Relaxed structures from a DFT study of Sn on Co's site in Co (Fm-3m)

They can include metastable forms and reference structures, such as a clean host or a free molecule. Learned potentials proposed many of the starting structures, and made any amorphous part.

A periodic cell (Co107Sn, net moment 179.7 μB), relaxed in RPBE:
108
Lattice="0 -10.6665 0 -10.6665 0 0 0 0 -10.6665" pbc="T T T"
Co -5.333 -8.889 -10.664
Co 0 -3.555 -10.664
Co -5.333 -10.664 -8.889
Co -7.122 -8.889 -8.889
Co -3.545 -8.889 -8.889
Sn 0 -8.889 -8.889
Co -5.333 -7.113 -8.889
Co -8.807 -7.029 -8.889
Co -1.859 -7.029 -8.889
Co -7.1 -5.322 -8.889
Co -3.567 -5.322 -8.889
Co 0 -5.344 -8.889
Co -8.891 -3.555 -8.889
Co -5.333 -3.555 -8.889
Co -1.775 -3.555 -8.889
Co -7.1 -1.789 -8.889
Co -3.567 -1.789 -8.889
Co 0 -1.767 -8.889
Co -8.807 -0.082 -8.889
Co -1.859 -0.082 -8.889
Co -5.333 -8.889 -7.113
Co -7.1 -7.1 -7.1
Co -3.567 -7.1 -7.1
Co -8.878 -5.322 -7.1
Co -5.333 -5.325 -7.107
Co -1.789 -5.322 -7.1
Co -7.103 -3.555 -7.107
Co -3.564 -3.555 -7.107
Co 0 -3.555 -7.113
Co -8.878 -1.789 -7.1
Co -5.333 -1.786 -7.107
Co -1.789 -1.789 -7.1
Co -7.1 -0.011 -7.1
Co -3.567 -0.011 -7.1
Co -8.807 -8.889 -7.029
Co -1.859 -8.889 -7.029
Co 0 -7.029 -7.029
Co 0 -0.082 -7.029
Co -7.1 -8.889 -5.322
Co -3.567 -8.889 -5.322
Co 0 -8.889 -5.344
Co -8.878 -7.1 -5.322
Co -5.333 -7.107 -5.325
Co -1.789 -7.1 -5.322
Co -7.105 -5.328 -5.328
Co -3.561 -5.328 -5.328
Co 0 -5.322 -5.322
Co -8.885 -3.555 -5.325
Co -5.333 -3.555 -5.332
Co -1.781 -3.555 -5.325
Co -7.105 -1.783 -5.328
Co -3.561 -1.783 -5.328
Co 0 -1.789 -5.322
Co -8.878 -0.011 -5.322
Co -5.333 -0.004 -5.325
Co -1.789 -0.011 -5.322
Co 0 -10.664 -3.555
Co -8.891 -8.889 -3.555
Co -5.333 -8.889 -3.555
Co -1.775 -8.889 -3.555
Co -7.103 -7.107 -3.555
Co -3.564 -7.107 -3.555
Co 0 -7.113 -3.555
Co -8.885 -5.325 -3.555
Co -5.333 -5.332 -3.555
Co -1.781 -5.325 -3.555
Co -7.11 -3.555 -3.555
Co -3.557 -3.555 -3.555
Co 0 -3.555 -3.555
Co -8.885 -1.786 -3.555
Co -5.333 -1.779 -3.555
Co -1.781 -1.786 -3.555
Co -7.103 -0.004 -3.555
Co -3.564 -0.004 -3.555
Co -7.1 -8.889 -1.789
Co -3.567 -8.889 -1.789
Co 0 -8.889 -1.767
Co -8.878 -7.1 -1.789
Co -5.333 -7.107 -1.786
Co -1.789 -7.1 -1.789
Co -7.105 -5.328 -1.783
Co -3.561 -5.328 -1.783
Co 0 -5.322 -1.789
Co -8.885 -3.555 -1.786
Co -5.333 -3.555 -1.779
Co -1.781 -3.555 -1.786
Co -7.105 -1.783 -1.783
Co -3.561 -1.783 -1.783
Co 0 -1.789 -1.789
Co -8.878 -0.011 -1.789
Co -5.333 -0.004 -1.786
Co -1.789 -0.011 -1.789
Co -8.807 -8.889 -0.082
Co -1.859 -8.889 -0.082
Co 0 -7.029 -0.082
Co 0 -0.082 -0.082
Co -7.1 -7.1 -0.011
Co -3.567 -7.1 -0.011
Co -8.878 -5.322 -0.011
Co -5.333 -5.325 -0.004
Co -1.789 -5.322 -0.011
Co -7.103 -3.555 -0.004
Co -3.564 -3.555 -0.004
Co -8.878 -1.789 -0.011
Co -5.333 -1.786 -0.004
Co -1.789 -1.789 -0.011
Co -7.1 -0.011 -0.011
Co -3.567 -0.011 -0.011

A periodic cell (Co107Sn, net moment 170.3 μB), relaxed in PBEsol:
108
Lattice="0 -10.3999 0 -10.3999 0 0 0 0 -10.3999" pbc="T T T"
Co -5.2 -8.667 -10.398
Co 0 -3.467 -10.398
Co -5.2 -10.398 -8.667
Co -6.943 -8.667 -8.667
Co -3.457 -8.667 -8.667
Sn 0 -8.667 -8.667
Co -8.589 -6.856 -8.667
Co -5.2 -6.935 -8.667
Co -1.811 -6.856 -8.667
Co -6.922 -5.189 -8.667
Co -3.478 -5.189 -8.667
Co 0 -5.209 -8.667
Co -8.668 -3.467 -8.667
Co -5.2 -3.467 -8.667
Co -1.732 -3.467 -8.667
Co -6.922 -1.744 -8.667
Co -3.478 -1.744 -8.667
Co 0 -1.724 -8.667
Co -8.589 -0.078 -8.667
Co -1.811 -0.078 -8.667
Co -8.589 -8.667 -6.856
Co -5.2 -8.667 -6.935
Co -1.811 -8.667 -6.856
Co -6.922 -6.923 -6.923
Co -3.478 -6.923 -6.923
Co 0 -6.856 -6.856
Co -8.657 -5.189 -6.923
Co -5.2 -5.193 -6.93
Co -1.743 -5.189 -6.923
Co -6.926 -3.467 -6.93
Co -3.474 -3.467 -6.93
Co 0 -3.467 -6.935
Co -8.657 -1.745 -6.923
Co -5.2 -1.741 -6.93
Co -1.743 -1.745 -6.923
Co 0 -0.078 -6.856
Co -6.922 -0.01 -6.923
Co -3.478 -0.01 -6.923
Co -6.922 -8.667 -5.189
Co -3.478 -8.667 -5.189
Co 0 -8.667 -5.209
Co -8.657 -6.923 -5.189
Co -5.2 -6.93 -5.193
Co -1.743 -6.923 -5.189
Co -6.928 -5.195 -5.195
Co -3.471 -5.195 -5.195
Co 0 -5.189 -5.189
Co -8.663 -3.467 -5.193
Co -5.2 -3.467 -5.199
Co -1.737 -3.467 -5.193
Co -6.928 -1.738 -5.195
Co -3.471 -1.738 -5.195
Co 0 -1.744 -5.189
Co -8.657 -0.01 -5.189
Co -5.2 -0.003 -5.193
Co -1.743 -0.01 -5.189
Co 0 -10.398 -3.467
Co -8.668 -8.667 -3.467
Co -5.2 -8.667 -3.467
Co -1.732 -8.667 -3.467
Co -6.926 -6.93 -3.467
Co -3.474 -6.93 -3.467
Co 0 -6.935 -3.467
Co -8.663 -5.193 -3.467
Co -5.2 -5.199 -3.467
Co -1.737 -5.193 -3.467
Co -6.932 -3.467 -3.467
Co -3.468 -3.467 -3.467
Co 0 -3.467 -3.467
Co -8.663 -1.741 -3.467
Co -5.2 -1.734 -3.467
Co -1.737 -1.741 -3.467
Co -6.926 -0.003 -3.467
Co -3.474 -0.003 -3.467
Co -6.922 -8.667 -1.744
Co -3.478 -8.667 -1.744
Co 0 -8.667 -1.724
Co -8.657 -6.923 -1.745
Co -5.2 -6.93 -1.741
Co -1.743 -6.923 -1.745
Co -6.928 -5.195 -1.738
Co -3.471 -5.195 -1.738
Co 0 -5.189 -1.744
Co -8.663 -3.467 -1.741
Co -5.2 -3.467 -1.734
Co -1.737 -3.467 -1.741
Co -6.928 -1.738 -1.738
Co -3.471 -1.738 -1.738
Co 0 -1.744 -1.744
Co -8.657 -0.01 -1.745
Co -5.2 -0.003 -1.741
Co -1.743 -0.01 -1.745
Co -8.589 -8.667 -0.078
Co -1.811 -8.667 -0.078
Co 0 -6.856 -0.078
Co 0 -0.078 -0.078
Co -6.922 -6.923 -0.01
Co -3.478 -6.923 -0.01
Co -8.657 -5.189 -0.01
Co -5.2 -5.193 -0.003
Co -1.743 -5.189 -0.01
Co -6.926 -3.467 -0.003
Co -3.474 -3.467 -0.003
Co -8.657 -1.745 -0.01
Co -5.2 -1.741 -0.003
Co -1.743 -1.745 -0.01
Co -6.922 -0.01 -0.01
Co -3.478 -0.01 -0.01
